Simulation summary

crystal & space group & system & functional & average nearest-neighbor distance [Å] & geometric slab thickness excluding atomic radii [Å] \\
\hline
Ge2STe & R3m & (11-20) surface, 10.0 Å film & PBEsol & 2.505 & 8.172 \\